InVO4 in Cmcm / PBEsol / G_VRH 41.62 GPa / E_VRH 106.8 GPa / Voigt-Reuss-Hill Poisson ratio ν_VRH 0.282 / longitudinal wave speed c_L in a polycrystal 5.419 km s⁻¹ / polycrystalline transverse sound velocity 2.984 km s⁻¹ / Debye temperature from elastic wave velocities 414.8 K
AlGaHgSeTe₃ in #1 / PBEsol (remark: without LO-TO splitting) / highest Γ-point phonon frequency 341 cm^-1
Nb₂Ta in #12, +1.5% uniaxial strain along [100] / r2SCAN+SOC / D(E) averaged from about 0.2 eV below to about 0.2 eV above E_F 1.394 states/eV per atom / average band velocity magnitude at E_F 4.642 10⁵ m/s / strain energy 1.793 meV/atom / axial stress under uniaxial loading (tensile positive) 1.928 GPa
D022 NbPd₃ / r2SCAN+SOC / D(E) averaged from about 0.2 eV below to about 0.2 eV above E_F 0.454 states/eV per atom / average band velocity magnitude at E_F 4.723 10⁵ m/s
tetragonal Heusler CoRh₂Sb / LDA (remark: doubtful: it includes the strain energy of another functional's geometry) / E_form -0.1 eV atom⁻¹
Ta2Tl in I4/mmm / rSCAN / E_form 0.3 eV atom⁻¹
K3AuO2 in Ibam, on the lattice of K3AgO2 / r2SCAN / theoretical energy gap 2.5 eV
AlCuIrPd in #216 / LDA / E_form -0.5 eV atom⁻¹